Computed values

With DD-r²SCAN, we obtain for an interstitial H atom complexed with W on the Hf site in monoclinic HfO2 (net spin moment: 2 μB for charge -1, 1 μB for charge -2, metastable defect configuration for charge -2) (remark: from an extrapolated curve; such values missed their lab check) a relaxation energy (charge -2, from the geometry of charge -1) of 1.11 eV and a Huang Rhys factor (charge -2, from the geometry of charge -1) of 40.
With PBE0-D3(BJ) on r²SCAN+rVV10 geometries, we obtain for the reaction Se-Se + H2O → Se-OH + H-Se of one molecule with one Se-Se bond in As2Se3 (amorphous) (at one 2.36 Å bond picked for a low product, with the attacked Se bonded to 1 Se and 1 As, and the leaving Se to 1 Se and 1 As at an angle of 108° to the bond) (remark: a learned potential made the glass) a calculated gap of the cell at Γ (before the molecule comes) of 2.72 eV, a calculated gap of the cell at Γ (with the molecule beside it, before it reacts) of 2.69 eV and a calculated gap of the cell at Γ (in the product) of 2.65 eV.
With rev-vdW-DF2, we obtain for the elementary step HfBr4* → HfBr3* + Br* at the Hf/N-terminated (100) surface of HfN (remark: this method puts whole depositions too far uphill) a reaction energy (each species adsorbed separately) of 0.69 eV.
Calculations on the gas-phase dissociative electron attachment e⁻ + CrCp(OH) → Cr(OH) + Cp⁻ with ωB97M-V//ωB97X-D3(BJ) (remark: not checked against measurements) yield a thermochemical threshold energy at 0 K of 1.51 eV.
Calculations on Ni(CO)4 adsorbed on Ni-terminated δ-Ni2Si(100) (axes b < a < c) precovered with 3.8 CO per nm² (slab area 1.05 × 10⁻¹⁴ cm² per cell) with optB88-vdW//rev-vdW-DF2 (remark: the same calculation in rev-vdW-DF2 missed its lab check on clean surfaces; the layer rearranges into a higher form than its reference, and a lower one may exist; it may split as it lands; an adsorbed state may be short-lived) yield a change in adsorption energy from the clean surface (positive if weaker) of 0.24 eV.
Calculations on the reaction Sn-O-H* + SiH3(NiPr2) → Sn-O-SiH3* + HNiPr2 (next cycle's ligand exchange; following O-H* + SnCl4 → O-SnCl3* + HCl and then O-SnCl3* + H2O → O-SnCl2(OH)* + HCl and then O-SnCl2(OH)* + H2O → O-SnCl(OH)2* + HCl and then O-SnCl(OH)2* + H2O → O-Sn(OH)3* + HCl; the grafted Sn is bonded to one O and one OH of the surface) on α-cristobalite SiO2(101) slab with 4.9 single Si–OH groups per square nanometer of surface (simulation box cross-sectional area: 1.63 nm2) with RPBE//r²SCAN+rVV10 (remark: not checked against measurements; other bonds change too; the starting surface has a lower form) yield a reaction energy (from the separated reactants to the separated products) of -0.91 eV, a reaction energy (from the separated reactants to the adsorbed products, before desorption) of -0.47 eV and a desorption energy of the gaseous product of -0.44 eV.
Calculations on one Cl atom on suspended monolayer graphene with a mono-H-terminated V6 vacancy (6 terminated rim atoms) with RPBE-D3(0) on r²SCAN+rVV10 geometries (remark: barely checked against measurements) yield an energy relative to an adatom on the pristine sheet (at its deepest site) of -0.70 eV.
Calculations on a Zn atom (bonded to 4 O; 2.36 Å from the defect) at an O vacancy holding two H (charge +2; as one H on metal and a hydroxyl; the missing O was bonded to 2 In and 2 Zn; nearest metals Zn at 1.9 Å, Zn at 1.9 Å, In at 2.6 Å, In at 2.9 Å and Zn at 3.3 Å) in non-crystalline In-Zn oxide of metal composition In:Zn = 1:5 with HSE06 on r²SCAN geometries (remark: such values missed their lab check; a learned potential made the glass; the sign means little, as η is near 1) yield a quadrupole coupling C_Q of ⁶⁷Zn of 13.5 MHz.
Calculations on Ca on Ga's site next to P on N's site in wurtzite GaN (P63mc) (net spin 0 μB at charge +3 and 1 μB at charge +2, in a metastable form at charge +2) with HISS (remark: it has rearranged away from the named sites; one charge is never the lowest (negative U); the same atoms are lower as another defect; a lower electronic state was found; such values missed their lab check) yield a vertical emission energy if radiative (electron capture at charge +3) of 0.61 eV and a vertical photoionization energy (hole release from charge +3) of 3.44 eV.
Calculations on Y on the Hf site complexed with Sc on the Hf site in HfZrO4 (Pc) (polar orthorhombic phase, Hf and Zr in alternate (001) planes, charge -1, spin 1/2, about C1 symmetry, nucleus: Sc with 7 O at 2.05 to 2.32 Å, part of the defect, 2.05 Å from the atom with the most spin) with DD-PBE0 on HSE06 geometries (remark: this charge is never the stable one) yield a net spin on the atom (in its Voronoi cell) of -0.016 electrons.
Calculations on Zn interstitial in a-SiOCN with 11% H (energetically preferred site of each cell, arithmetic mean over cells) with r²SCAN+rVV10 on r²SCAN geometries (remark: not checked against measurements; the glass is a bond-switching model) yield a transition level above valence band (+2/0) of 0.99 eV.
With r²SCAN molecular dynamics, we obtain for one impact of a neutral 25 eV Ne atom on Br-Si(100)(2×1) with one Si-Br bond on each dimer atom (normal incidence, aimed 0.1 Å from the highest Si atom, on a line passing 0.77 Å from an Br 2.1 Å above the top and 0.10 Å from an Si at the top, slab at 0 K, depths below the host's highest atom, negative above it) (remark: one trajectory, not a mean) a distance from the projectile to its nearest atom (at 0.8 fs) of 3.37 Å, a distance from the projectile to its nearest atom (at 5 fs) of 2.74 Å, a distance from the projectile to its nearest atom (at 9.3 fs) of 2.13 Å, a distance from the projectile to its nearest atom (at 13.8 fs) of 1.58 Å, a distance from the projectile to its nearest atom (at 17.3 fs) of 1.40 Å and a distance from the projectile to its nearest atom (at 21.1 fs) of 1.59 Å.
Calculations on a Ga atom (bonded to 5 O; 3.05 Å from the defect) at interstitial H (charge +1; as a hydroxyl; nearest metals Ga at 2.4 Å, In at 2.6 Å, Ga at 2.7 Å, Ga at 3.1 Å and Ga at 3.2 Å) in a-InGaZnO (In:Ga:Zn = 3:2:1) with HSE06 on r²SCAN geometries (remark: such values missed their lab check; a learned potential made the glass; includes a lasting rearrangement of the glass; the sign means little, as η is near 1) yield a quadrupole coupling C_Q of ⁷¹Ga of -16.8 MHz.
With G0W0 from r²SCAN + r²SCAN relaxation energies, we obtain for Ru on the Al site in InAl3As4 (P-43m) (atomically ordered alloy) (remark: less sure for a partly filled d or f shell; not converged with the cell's size; not checked against measurements) a transition level above valence band (+1/0) of 0.94 eV.
With rev-vdW-DF2, we obtain for a 6-atom platinum cluster supported on β-Si3N4(10-10) bearing 4.5 NH2 and 4.5 NH per square nanometre (lowest-energy structure found, unreacted with the surface) (remark: the same calculation in r2SCAN+rVV10 missed its lab check; an atom lies within the surface; may include a change of the surface itself; a lower flat form between the capping groups may have been missed; rests on an intact structure that is metastable against reacting with the surface; the flat form isn't level) an energy to detach one atom as an isolated adatom of 2.03 eV.
Calculations on Ni on the Si site in RuSi (Pm-3m) (rich limits from the elemental reference phases or the onset of spontaneous vacancy formation, neglecting secondary compound phases) with optB86b-vdW on r²SCAN geometries (remark: not checked against measurements; may not be converged with the cell's size) yield a solution energy (Ru-rich, Ni from bulk Ni) of 0.25 eV and a solution energy (Si-rich, Ni from bulk Ni) of 0.85 eV.
Calculations on an O atom (neighbours Zn at 2.01 Å (which has 3 O), Zn at 2.02 Å (4 O), In at 2.24 Å (5 O), In at 2.28 Å (6 O); 2.65 Å from the defect) at an O vacancy with one H 2.7 Å away (charge -1; as H on metal; the missing O was bonded to 3 In and 1 Zn; the metals nearest to the vacant site are In at 1.5 Å, In at 2.1 Å, Zn at 2.2 Å, In at 2.4 Å and In at 3.7 Å) in non-crystalline In-Zn oxide of metal composition In:Zn = 2:1 with HSE06 on r²SCAN geometries (remark: such values missed their lab check; a learned potential made the glass; it may ionize in a larger cell; metals trap two of the electrons, and in HSE06 such forms are almost never as stable as charge +1) yield a quadrupole coupling C_Q of ¹⁷O of -2.51 MHz and a field-gradient asymmetry η of 0.74.
With DFT (r2SCAN), we obtain for a Ga atom (neighbours O at 1.86, 1.93, 2.01 and 2.02 Å; H at 1.64 Å; nearest metal Zn at 3.11 Å; 1.64 Å from the defect) at interstitial H (charge -1; as H on metal; nearest metals Ga at 1.6 Å, In at 2.2 Å, Zn at 2.6 Å, Zn at 2.7 Å and Ga at 3.6 Å) in a-InGaZnO (In:Ga:Zn = 1:1:2) (remark: such values missed their lab check; a learned potential made the glass; usually not the lowest form at this charge; includes a lasting rearrangement of the glass) a quadrupole coupling C_Q of ⁷¹Ga of -16.4 MHz and a field-gradient asymmetry η of 0.46.
With r²SCAN on r²SCAN+rVV10 geometries, we obtain for the reaction Si-C + H2 → Si-H + H-C of one molecule with one Si-C bond in a-SiCN:H with 21 at.% H (modeled as Si46N32C26H28) (one site chosen for a low-lying product: 1.9 Å bond, attacked Si with 2 N and 2 C neighbors, leaving C with 3 Si neighbors, angles to the bond 110° and 117°) (remark: the same calculation in r2SCAN+rVV10 missed its lab check on reaction energies; the glass is a bond-switching model; other bonds change too; this glass's gap and easiest reactions may be those of defects) a reaction energy (from the free gas and the empty glass, negative if favourable) of -1.42 eV.
With r²SCAN with a full core hole, we obtain for a hydroxyl's O at interstitial H (charge +1) in a-InGaZnO (In:Ga:Zn = 2:1:1) (remark: such values missed their lab check; a learned potential made the glass; some sites aren't minima in HSE06; some sites include a lasting rearrangement of the glass) a shift of the centroid of the O K-edge absorption (relative to the same atom without the defect, mean over the 4 sites where it's bonded to 1 In, 1 Ga and 1 Zn) of 1.04 eV and a shift of the centroid of the O K-edge absorption (relative to the same atom without the defect, mean over the 3 sites where it's bonded to 1 In and 2 Zn) of 1.03 eV.
Calculations on a Ti atom (in C9H21O3Ti; bonded to 3 O, and to 2 O of the surface) of the adsorbed product of the step Ti(OiPr)4 → Ti(OiPr)3* + OiPr* on bare anatase TiO2(101) (coverage 0.86 per nm²) with PBEsol ΔSCF on r²SCAN+rVV10 geometries (remark: not checked against measurements; the product may have lower forms; less sure for a transition metal in a compound) yield a core-level Ti 2p3/2 binding-energy shift (relative to Ti bonded to 4 O in gaseous Ti(OiPr)4) of 0.94 eV.
With r²SCAN ΔSCF, we obtain for an O monovacancy complexed with Zn on the Ga site in beta-Ga2O3 (charge +1, on the O site with 3 Ga at 1.84 to 1.94 Å and the Ga site with 4 O at 1.84 to 1.87 Å, atom: O with 2 Ga at 1.82 to 1.90 Å and 1 Zn at 1.84 Å, 1.8 Å from the defect) (remark: such values missed their lab check) a core-level O 1s binding-energy shift (relative to the same site in the perfect crystal) of -0.10 eV, a core-level O 1s binding-energy shift (relative to the mean over O's sites in the perfect crystal) of 0.02 eV, an initial-state part of the O 1s shift (relative to the same site in the perfect crystal) of -0.05 eV and a final-state (screening) part of the O 1s shift (relative to the same site in the perfect crystal) of -0.05 eV.
With ωB97M-V//ωB97X-D3(BJ), we obtain for gaseous Fe(C2Me2)(CO)4 (name: (2-butyne)tetracarbonyliron) a change in the cation's energy on relaxing from the neutral's geometry of -0.96 eV.
With harmonic transition-state theory on RPBE//rev-vdW-DF2, we obtain for Al(C2H5)2Cl* dissociation to Al(C2H5)2* + Cl* on the (110) face of Al-terminated D0₂₃ (ZrAl3-type) ZrAl3 (remark: a reactant or product has no intact minimum) a log10 of the forward rate constant in s⁻¹ (200 °C) of 11.7, a log10 of the forward rate constant in s⁻¹ (300 °C) of 11.9, a log10 of the forward rate constant in s⁻¹ (400 °C) of 12.0 and a log10 of the reaction probability per collision from the gas (300 °C) of -2.0.
Calculations on the reaction SiCl2(g) + CH3* → CH2(SiHCl2)* (insertion in a surface bond) at a surface Si atom on otherwise H-covered 3C-SiC(001)-2×1 (a neighbouring Si bears H, 1.52 nm² cell) with r²SCAN+rVV10 yield a zero-point correction to the activation barrier (from the adsorbed state) of -0.11 eV, a zero-point correction to the transition-state energy (relative to the separated reactants) of -0.08 eV, a zero-point correction to the adsorption energy before reaction of 0.03 eV and a zero-point correction to the reaction energy (from the separated reactants to the product) of 0.01 eV.
With ωB97M-V/SMD//B3LYP-D4, we obtain for H2O2/HCl-mediated oxidation of the Si-Si bond of SiH(OSiH3)2-SiH3 (cluster model for native silicon oxide) in water (one-step oxidation mechanism, with 3 additional explicit waters, etchant as a preformed complex at 1 M) (remark: this method missed its lab check) a gas-phase electronic part of the Gibbs energy barrier at 25 °C of 68.4 kJ/mol, a continuum solvation part of the Gibbs energy barrier at 25 °C of -8.9 kJ/mol, a zero-point part of the Gibbs energy barrier at 25 °C of -1.3 kJ/mol, a thermal enthalpy part of the Gibbs energy barrier at 25 °C of -2.2 kJ/mol and an entropic (-TΔS) part of the Gibbs energy barrier at 25 °C of 61.3 kJ/mol.
Calculations on interstitial H near the interface of amorphous La2O3 on amorphous SiO2 (3.1 Å into the amorphous La2O3 from interface 1, bonded to 1 La + 1 O at charge +1, bonded to 3 La at charge -1) with TASK (remark: one site in one model; shallow levels aren't counted) yield a stable charge with the Fermi level at the VBM of amorphous La2O3 of 1 e and a stable charge with the Fermi level at the CBM of amorphous La2O3 of -1 e.
With r²SCAN on HSE06 geometries, we obtain for Y on the Al site complexed with C on the N site in AlN (charge 0, spin 1/2, about C3v symmetry, nucleus: Al with 4 N at 1.90 to 1.92 Å, 2.73 Å from the atom with the most spin) (remark: the isotropic part lacks core polarization) an isotropic ²⁷Al hyperfine coupling a of -4.98 MHz and an axial ²⁷Al hyperfine coupling b (A∥ = a + 2b) of 0.43 MHz.
Calculations on the Pt(111)/Pca2_1-Hf0.5Zr0.5O2(111)/Pt(111) junction in short circuit (6 cation planes thick, ordered alloy, fcc Pt strained to fit the film, abrupt single-domain model, polarization counted from cubic fluorite, with 1/2 H added for each outermost cation at its top interface, polarized away from the top interface) with RPBE on r²SCAN+rVV10 geometries (remark: not checked against measurements; an electrode reconstructed in the reference capacitor) yield a shift of the top interface's electron barrier from the stoichiometric interface's of -0.29 eV.
Calculations on 2L WSSe (SeWS–SWSe, AbA BcB stacking) (under -4% biaxial strain, stacking listed bottom to top, anions in uppercase) with rev-vdW-DF2 (remark: not checked against measurements; sensitive to the choice of valence shells) yield an interlayer spacing between the facing atomic planes of 3.068 Å.
Calculations on the ligand transfer F* + Hacac → acac* + HF, which hands acac to a top Al atom (originally bonded to 5 F) on (11-20)-oriented α-AlF3 (periodic surface cell, 1.39 nm² in area) with HSE06-D3(BJ)//r²SCAN+rVV10 (remark: r2SCAN+rVV10 missed its lab check on barriers; a lower path may exist; the saddle may be that of another motion) yield an activation barrier (from the adsorbed state) of 0.89 eV, a transition-state energy (relative to the separated reactants) of -1.38 eV and a reverse barrier (from the adsorbed products) of 0.94 eV.
With RPBE on r²SCAN geometries, we obtain for Ga on the C site in Mo2C (Pbcn) (rich limits from the elemental reference phases or the onset of spontaneous vacancy formation, neglecting secondary compound phases) (remark: not checked against measurements) a solution energy (Mo-rich, Ga from bulk Ga) of 4.02 eV and a solution energy (C-rich, Ga from bulk Ga) of 4.57 eV.